Compound & Space group & Theory & Nearest-neighbour bond length d(Y–Se) [angstrom] & Nearest-neighbour bond length d(Ca–Se) [angstrom] \\
\hline
CaY$_{4}$Se$_{5}$ & I4/m, No. 87 & r2SCAN & 2.87 & 2.89 \\